With harmonic transition-state theory on optB88-vdW//rev-vdW-DF2, we obtain for PF$_3$* → PF$_2$* + F* on Ni/Si-terminated NiSi(111) (remark: the same calculation in rev-vdW-DF2 missed its lab check on barriers) a log10 k$_f$(200 °C) in s⁻¹ of 5.5, a log10 k$_f$(300 °C) in s⁻¹ of 6.8, a log10 k$_f$(400 °C) in s⁻¹ of 7.7, a log₁₀(k_−1/s⁻¹), reverse step, per site with θ = 1 for each reacting adsorbate, T = 300 °C of -3.3 and a log10 of the reactive uptake coefficient per gas-surface collision at T = 300 °C of -3.3.
With harmonic transition-state theory on r²SCAN+rVV10//rev-vdW-DF2, we obtain for the Langmuir–Hinshelwood step RuCl₂(CO)₃* + BH₂* → RuCl(CO)₃* + BH₂Cl* on Ru(0001) (remark: the same calculation in rev-vdW-DF2 missed its lab check on barriers; only an estimate, as no saddle converged) a log10 of the forward reaction rate per site in s⁻¹ at unit coverages and 200 °C of 7.1, a log10 of the forward reaction rate per site in s⁻¹ at unit coverages and 300 °C of 8.0, a log10 of the forward reaction rate per site in s⁻¹ at unit coverages and 400 °C of 8.6 and a log₁₀(k_−1/s⁻¹), reverse step, per site with θ = 1 for each reacting adsorbate, T = 300 °C of 5.3.
With harmonic transition-state theory on optB88-vdW//rev-vdW-DF2, we obtain for the reaction cyclo[CH2CH2CHCHCH2CHCHCH]* → cyclo[CCH2CH2CHCHCHCH2CH]* + H* on Al/Ir-terminated IrAl(110) (remark: the same calculation in rev-vdW-DF2 missed its lab check on barriers) a log10 k$_f$(200 °C) in s⁻¹ of 8.4, a log10 k$_f$(300 °C) in s⁻¹ of 9.2, a log10 k$_f$(400 °C) in s⁻¹ of 9.7 and a log₁₀(k_−1/s⁻¹), reverse step, per site with θ = 1 for each reacting adsorbate, T = 300 °C of 6.1.
Calculations on *CH$_2$C(C)O + *O → *CHC(C)O + *OH on Mo(110) with harmonic transition-state theory on RPBE//rev-vdW-DF2 yield a log10 of the forward reaction rate per site in s⁻¹ at unit coverages and 200 °C of -6.1, a log10 of the forward reaction rate per site in s⁻¹ at unit coverages and 300 °C of -2.8, a log10 of the forward reaction rate per site in s⁻¹ at unit coverages and 400 °C of -0.5 and a log₁₀(k_−1/s⁻¹), reverse step, per site with θ = 1 for each reacting adsorbate, T = 300 °C of 8.2.
Calculations on the dissociation of Ti(CH$_3$CH(CH$_2$)CH$_3$)(CH$_3$)Cl$_2$* into Ti(CH$_3$)Cl$_2$* and CH$_3$CH(CH$_2$)CH$_3$* on Al-terminated γ-TiAl(110) with harmonic transition-state theory on optB88-vdW//rev-vdW-DF2 (remark: the same calculation in rev-vdW-DF2 missed its lab check on barriers; the saddle has no imaginary mode on a rigid slab) yield a log10 k$_f$(200 °C) in s⁻¹ of 7.1, a log10 k$_f$(300 °C) in s⁻¹ of 8.2, a log10 k$_f$(400 °C) in s⁻¹ of 9.0 and a log₁₀(k_−1/s⁻¹), reverse step, per site with θ = 1 for each reacting adsorbate, T = 300 °C of 9.1.
Calculations on *MoF₅ + *SiI₃ → *MoF₄ + *SiFI₃ on Si-terminated tetragonal-phase MoSi₂(112) with harmonic transition-state theory on rev-vdW-DF2 (remark: this method missed its lab check on barriers; only an estimate, as no saddle converged) yield a log10 of the forward reaction rate per site in s⁻¹ at unit coverages and 200 °C of -14.1, a log10 of the forward reaction rate per site in s⁻¹ at unit coverages and 300 °C of -9.2 and a log10 of the forward reaction rate per site in s⁻¹ at unit coverages and 400 °C of -5.8.
With harmonic transition-state theory on r²SCAN+rVV10//rev-vdW-DF2, we obtain for *CH$_3$C(CH)O + *O → *CH$_3$C(C)O + *OH on Cu(111) (remark: the same calculation in rev-vdW-DF2 missed its lab check on barriers) a log10 of the forward reaction rate per site in s⁻¹ at unit coverages and 200 °C of 0.2, a log10 of the forward reaction rate per site in s⁻¹ at unit coverages and 300 °C of 2.4, a log10 of the forward reaction rate per site in s⁻¹ at unit coverages and 400 °C of 4.0 and a log₁₀(k_−1/s⁻¹), reverse step, per site with θ = 1 for each reacting adsorbate, T = 300 °C of 4.3.
With harmonic transition-state theory on r²SCAN+rVV10//rev-vdW-DF2, we obtain for the CH$_3$CHCH* → CH$_3$CCH* + H* step on the Si-terminated RhSi(011) slab (MnP prototype, axes b < a < c) (remark: the same calculation in rev-vdW-DF2 missed its lab check on barriers) a log10 k$_f$(200 °C) in s⁻¹ of 2.5, a log10 k$_f$(300 °C) in s⁻¹ of 4.2, a log10 k$_f$(400 °C) in s⁻¹ of 5.4 and a log₁₀(k_−1/s⁻¹), reverse step, per site with θ = 1 for each reacting adsorbate, T = 300 °C of 4.9.
With harmonic transition-state theory on optB88-vdW//rev-vdW-DF2, we obtain for HCOOH* → HCO* + OH* on CO/Rh(111) (CO precoverage = 6.0 nm⁻²) (1.01 nm² surface supercell) (remark: the same calculation in rev-vdW-DF2 missed its lab check on clean surfaces' barriers; the barrier may be too high, as the path starts above the reactants' lowest state) a log10 k$_f$(200 °C) in s⁻¹ of 4.7, a log10 k$_f$(300 °C) in s⁻¹ of 5.9, a log10 k$_f$(400 °C) in s⁻¹ of 6.7 and a log₁₀(k_−1/s⁻¹), reverse step, per site with θ = 1 for each reacting adsorbate, T = 300 °C of 8.1.
Calculations on bond scission in adsorbed CHCHCHC yielding CCHCHC* + H* on the Si/Ti-terminated (131) plane of the C54 polymorph of TiSi$_2$ (Miller indices for a < b < c) with harmonic transition-state theory on r²SCAN+rVV10//rev-vdW-DF2 (remark: the same calculation in rev-vdW-DF2 missed its lab check on barriers) yield a log10 k$_f$(200 °C) in s⁻¹ of 2.3, a log10 k$_f$(300 °C) in s⁻¹ of 4.2, a log10 k$_f$(400 °C) in s⁻¹ of 5.5 and a log₁₀(k_−1/s⁻¹), reverse step, per site with θ = 1 for each reacting adsorbate, T = 300 °C of 8.7.
With harmonic transition-state theory on RPBE//rev-vdW-DF2, we obtain for Co(C$_2$H$_5$)Cl* → Co(C$_2$H$_4$)Cl* + H* on Co(0001) a log10 k$_f$(200 °C) in s⁻¹ of 4.9, a log10 k$_f$(300 °C) in s⁻¹ of 6.2, a log10 k$_f$(400 °C) in s⁻¹ of 7.1 and a log₁₀(k_−1/s⁻¹), reverse step, per site with θ = 1 for each reacting adsorbate, T = 300 °C of 5.4.
Calculations on the reaction Ta(N(CH3)2)* → Ta(CH3NCH2)* + H* on N-terminated ε-TaN(10-11) with harmonic transition-state theory on r²SCAN+rVV10//rev-vdW-DF2 (remark: the same calculation in rev-vdW-DF2 missed its lab check on barriers; the barrier may be too low, as DFT didn't follow the whole path) yield a log10 k$_f$(200 °C) in s⁻¹ of 8.4, a log10 k$_f$(300 °C) in s⁻¹ of 9.1, a log10 k$_f$(400 °C) in s⁻¹ of 9.6 and a log₁₀(k_−1/s⁻¹), reverse step, per site with θ = 1 for each reacting adsorbate, T = 300 °C of -0.8.
Calculations on CH$_3$N* → CH$_3$* + N* on Co/Si-terminated CoSi$_2$(110) with harmonic transition-state theory on rev-vdW-DF2 (remark: this method missed its lab check on barriers) yield a log10 k$_f$(200 °C) in s⁻¹ of -11.3, a log10 k$_f$(300 °C) in s⁻¹ of -7.0, a log10 k$_f$(400 °C) in s⁻¹ of -4.1 and a log₁₀(k_−1/s⁻¹), reverse step, per site with θ = 1 for each reacting adsorbate, T = 300 °C of -2.3.
Calculations on the reaction Mo(N(CH3)2)(NH3)* → Mo(N(CH3)2)* + NH3* on Mo/N-terminated β-Mo2N(001) with harmonic transition-state theory on RPBE//rev-vdW-DF2 yield a log10 k$_f$(200 °C) in s⁻¹ of 4.1, a log10 k$_f$(300 °C) in s⁻¹ of 5.7 and a log10 k$_f$(400 °C) in s⁻¹ of 6.7.
With harmonic transition-state theory on RPBE//rev-vdW-DF2, we obtain for the reaction Co(tmeda)Cl2* + Al(CH3)3* → Co(tmeda)Cl* + Al(CH3)3Cl* on Al/Co-terminated CoAl(110) (tmeda: tetramethylethylenediamine) (remark: may include the slab's own magnetism; the program warned about an electronic state; only an estimate, as no saddle converged; further bonds break past the saddle) a log10 of the forward reaction rate per site in s⁻¹ at unit coverages and 200 °C of -12.8, a log10 of the forward reaction rate per site in s⁻¹ at unit coverages and 300 °C of -8.4 and a log10 of the forward reaction rate per site in s⁻¹ at unit coverages and 400 °C of -5.3.
Calculations on CNH$_2$* → CNH* + H* on W(110) with harmonic transition-state theory on r²SCAN+rVV10//rev-vdW-DF2 (remark: the same calculation in rev-vdW-DF2 missed its lab check on barriers) yield a log10 k$_f$(200 °C) in s⁻¹ of 3.1, a log10 k$_f$(300 °C) in s⁻¹ of 5.0, a log10 k$_f$(400 °C) in s⁻¹ of 6.3 and a log₁₀(k_−1/s⁻¹), reverse step, per site with θ = 1 for each reacting adsorbate, T = 300 °C of -3.4.
With harmonic transition-state theory on rev-vdW-DF2, we obtain for the reaction Ti(NH2)(HF)F* → Ti(NH2)F* + HF* on N/Ti-terminated TiN(100) (remark: this method missed its lab check on barriers; freeing the products takes more than this barrier; a reactant or product has no intact minimum) a log10 k$_f$(200 °C) in s⁻¹ of 10.8, a log10 k$_f$(300 °C) in s⁻¹ of 11.2 and a log10 k$_f$(400 °C) in s⁻¹ of 11.4.
Calculations on bond scission in CH$_2$CH* yielding C$_2$H$_2$* + H* on Si-terminated TiSi(210) (axes chosen so that b < c < a) with harmonic transition-state theory on r²SCAN+rVV10//rev-vdW-DF2 (remark: the same calculation in rev-vdW-DF2 missed its lab check on barriers) yield a log10 k$_f$(200 °C) in s⁻¹ of 5.4, a log10 k$_f$(300 °C) in s⁻¹ of 6.7, a log10 k$_f$(400 °C) in s⁻¹ of 7.6 and a log₁₀(k_−1/s⁻¹), reverse step, per site with θ = 1 for each reacting adsorbate, T = 300 °C of 6.3.
Calculations on the reaction Al(CH3CH(CH3)O)(N(CH3)2)* → Al(CH3CH(CH3)O)* + N(CH3)2* on Al-terminated Al3Ti(110) with harmonic transition-state theory on RPBE//rev-vdW-DF2 yield a log10 k$_f$(200 °C) in s⁻¹ of 4.5, a log10 k$_f$(300 °C) in s⁻¹ of 6.2, a log10 k$_f$(400 °C) in s⁻¹ of 7.4 and a log₁₀(k_−1/s⁻¹), reverse step, per site with θ = 1 for each reacting adsorbate, T = 300 °C of 8.7.
With harmonic transition-state theory on RPBE//rev-vdW-DF2, we obtain for the reaction Pt(cyclo[CH2CH2CHCHCH2CHCHCH])* → Pt* + cyclo[CH2CH2CHCHCH2CHCHCH]* on Si-terminated PtSi(011) (axes b < a < c) (remark: a much lower path may exist; no saddle, and the path may rise further) a log10 k$_f$(200 °C) in s⁻¹ of 3.1, a log10 k$_f$(300 °C) in s⁻¹ of 5.0 and a log10 k$_f$(400 °C) in s⁻¹ of 6.3.
With harmonic transition-state theory on r²SCAN+rVV10//rev-vdW-DF2, we obtain for CH$_3$CHCHC(CH$_3$)O* → CH$_3$CCHC(CH$_3$)O* + H* on Al/Sc-terminated Al$_3$Sc(111) (remark: the same calculation in rev-vdW-DF2 missed its lab check on barriers) a log10 k$_f$(200 °C) in s⁻¹ of 4.9, a log10 k$_f$(300 °C) in s⁻¹ of 6.4, a log10 k$_f$(400 °C) in s⁻¹ of 7.5, a log₁₀(k_−1/s⁻¹), reverse step, per site with θ = 1 for each reacting adsorbate, T = 300 °C of 3.4 and a log10 of the reactive uptake coefficient per gas-surface collision at T = 300 °C of 0.0.
Calculations on the reaction COOH* → CO* + OH* on Ni(111) with harmonic transition-state theory on r²SCAN+rVV10//rev-vdW-DF2 (remark: the same calculation in rev-vdW-DF2 missed its lab check on barriers) yield a log10 k$_f$(200 °C) in s⁻¹ of 9.4, a log10 k$_f$(300 °C) in s⁻¹ of 10.2, a log10 k$_f$(400 °C) in s⁻¹ of 10.7 and a log₁₀(k_−1/s⁻¹), reverse step, per site with θ = 1 for each reacting adsorbate, T = 300 °C of -0.9.
With harmonic transition-state theory on RPBE//rev-vdW-DF2, we obtain for the decomposition of surface-bound CHCHCHCC to surface-bound CHCHCC and CH on aluminum-terminated Al$_3$Ta(110) a log10 k$_f$(200 °C) in s⁻¹ of -5.5, a log10 k$_f$(300 °C) in s⁻¹ of -2.3, a log10 k$_f$(400 °C) in s⁻¹ of 0.0 and a log₁₀(k_−1/s⁻¹), reverse step, per site with θ = 1 for each reacting adsorbate, T = 300 °C of 1.7.
With harmonic transition-state theory on optB88-vdW//rev-vdW-DF2, we obtain for the elementary step CH$_3$CO* → CH$_3$C* + O* on the Ru/Si-terminated (110) surface of RuSi in the CsCl structure type (remark: the same calculation in rev-vdW-DF2 missed its lab check on barriers) a log10 k$_f$(200 °C) in s⁻¹ of 0.6, a log10 k$_f$(300 °C) in s⁻¹ of 2.5, a log10 k$_f$(400 °C) in s⁻¹ of 3.9 and a log₁₀(k_−1/s⁻¹), reverse step, per site with θ = 1 for each reacting adsorbate, T = 300 °C of 1.1.
With harmonic transition-state theory on optB88-vdW//rev-vdW-DF2, we obtain for scission of surface-bound CH$_3$CCHCCH$_3$ into surface-bound CH$_3$CCH and CH$_3$C on the Al/Ni termination of NiAl(110) (remark: the same calculation in rev-vdW-DF2 missed its lab check on barriers) a log10 k$_f$(200 °C) in s⁻¹ of 3.8, a log10 k$_f$(300 °C) in s⁻¹ of 5.4, a log10 k$_f$(400 °C) in s⁻¹ of 6.5 and a log₁₀(k_−1/s⁻¹), reverse step, per site with θ = 1 for each reacting adsorbate, T = 300 °C of 2.5.
With harmonic transition-state theory on r²SCAN+rVV10//rev-vdW-DF2, we obtain for the reaction CHCHCHCCHO* → CCHCHCCHO* + H* on Ir(111) (remark: the same calculation in rev-vdW-DF2 missed its lab check on barriers) a log10 k$_f$(200 °C) in s⁻¹ of 8.7, a log10 k$_f$(300 °C) in s⁻¹ of 9.5, a log10 k$_f$(400 °C) in s⁻¹ of 10.2 and a log₁₀(k_−1/s⁻¹), reverse step, per site with θ = 1 for each reacting adsorbate, T = 300 °C of 7.4.
Calculations on the reaction Ir(acac)(CO)2* → Ir(acac)(CO)* + CO* on Si-terminated IrSi(011) (axes b < a < c) precovered with 6.4 Cl per nm² (1.57 nm² cell, acac: acetylacetonate) with harmonic transition-state theory on rev-vdW-DF2 (remark: this method missed its lab check on clean surfaces' barriers; the surface itself rearranges; the layer rearranges into a higher form than its reference, and a lower one may exist; may be too fast, as any rise to the separated fragments isn't counted) yield a log10 k$_f$(200 °C) in s⁻¹ of 9.6, a log10 k$_f$(300 °C) in s⁻¹ of 10.2, a log10 k$_f$(400 °C) in s⁻¹ of 10.6 and a log10 of the unblocked reaction probability per gas-surface encounter at 300 °C (no blocking by the layer) of 0.0.